{"formula": "TiMn6Sn5Ge", "sg": "P6mm", "xc": "r2SCAN", "density [g/cm³]": 7.40, "energy relative to competing phases [meV per atom]": 116, "cohesive energy Ec [eV atom⁻¹]": 3.46, "D(EF) [per eV per atom]": 0.70}
{"formula": "Hg3SeS2", "sg": "C2", "xc": "r2SCAN+rVV10", "ΔEf [eV atom⁻¹]": -0.2}